Formula	Space group	System	Method	Calculated band gap [eV]	measured
AuSbCl₂I₂	P3m1	at 3 GPa	LDA	0.00	-
orthorhombic perovskite potassium niobate	-	-	GW (G0W0@LDA)	3.74	-
cubic manganese hexafluorozirconate	Fm3̄m	-	MS2	2.95	-
Tl₆SeO₆	R3̄	on the lattice of Tl6TeO6	PBE	1.30	-
CoTiHfSi₂	I4̄m2	-	LDA	0.00	-
PtSnZrSe₆	R3	+1.6% biaxial strain in the (0001) plane	MS2	0.41	-
SnHfGe₂O₈	Cmm2	+1.2% biaxial strain in the (010) plane	mBJ	3.27	-
ordered As₂Se₁.₅S₁.₅	-	sheet, +4% uniaxial strain along a shortest lattice vector, other dimensions held	PBE	1.83	-
MgAgCsSe₂	P4̄m2	-	HSE06@PBE	1.29	-
cristobalite-type germania	P4₁2₁2	-1.6% biaxial strain in the (001) plane	r2SCAN	3.74	unstrained GeO2 (rutile, P42/mnm): band gap 4.68 eV
MgCd2ZnS4	P3m1	-	HSE06@PBE	2.47	-
Ge2HfSnO6	I4mm	at 6 GPa	PBEsol	1.54	-